Q: What does DFT (r2SCAN) give for Fe on Ga's site next to interstitial H in wurtzite GaN (P63mc) (net spin 5 μB at charge +1 and 4 μB at charge 0, in a metastable form at charge 0) (remark: such values missed their lab check)?
A: The free-to-bound emission linewidth at 0 K (hole capture in charge state 0) is 0.34 eV.

Task: estimate the DD-r²SCAN result for the N-N pair (NO–NO) in m-HfO$_2$ (at O sites with 3 Hf neighbors (average 2.08 Å) and 3 Hf neighbors (average 2.08 Å), spin moment 1 μB in the +1 charge state and 0 μB in the 0 charge state) (remark: it has rearranged away from the named sites; one charge is never the lowest (negative U); such values missed their lab check).
Answer: emission FWHM at 0 K for electron capture in charge state +1 0.43 eV

Task: estimate the hybrid DFT (HSE06) result for Ga on Al's site next to a vacancy of N in wurtzite AlN (P63mc) (net spin 1 μB at charge 0 and 0 μB at charge -1, in a metastable form at charge 0) (remark: such values missed their lab check).
Answer: free-to-bound emission linewidth at 0 K (hole capture in charge state -1) 0.53 eV

Q: What does HISS give for an Y atom occupying a Si lattice site (YSi) in 4H-SiC (Si_k site, net magnetic moment 0 μB when the charge is +1 and 1 μB when it is 0) (remark: the spin is unsure; may be a broken-symmetry spin state; such values missed their lab check)?
A: The emission FWHM at 0 K for electron capture in charge state +1 is 0.38 eV.

Q: What does HISS give for the vacancy-La pair (VO–LaZr) in ordered Hf$_{0.5}$Zr$_{0.5}$O$_2$ (Pc) (O position, neighbour shell 1 Hf + 2 Zr averaging 2.11 Å, spin moment 1 μB at q = -2, 0 μB at q = -3) (remark: one charge is never the lowest (negative U); the host also self-traps holes; such values missed their lab check)?
A: The free-to-bound emission linewidth at 0 K (hole capture in charge state -3) is 0.47 eV.

Task: estimate the DD-r²SCAN result for the H-B pair (H$_{i}$–B$_{C}$) in C (Fd$\bar{3}$m) (overall spin moment 1 μB when the defect charge is -1, 0 μB when it is -2) (remark: the pair isn't bound at some charges; such values missed their lab check).
Answer: free-to-bound emission linewidth at 0 K (hole capture in charge state -2) 0.29 eV

Task: estimate the DD-r²SCAN result for C on O's site in MgO (Fm-3m) (net spin 1 μB at charge +3 and 2 μB at charge +2, in a metastable form at charge +2) (remark: it has rearranged away from the named sites; one charge is never the lowest (negative U); such values missed their lab check).
Answer: emission FWHM at 0 K for electron capture in charge state +3 0.64 eV and free-to-bound emission linewidth at 0 K (hole capture in charge state +2) 0.65 eV

Task: estimate the hybrid DFT (HSE06) result for In on P's site in zinc-blende InP (F-43m) (net spin 2 μB at charge 0 and 1 μB at charge -1) (remark: such values missed their lab check).
Answer: free-to-bound emission linewidth at 0 K (hole capture in charge state -1) 0.15 eV